Calculated properties

[r2SCAN] Pd4Au3Sn2 in C2/m: calculated energy band gap = 0.00 eV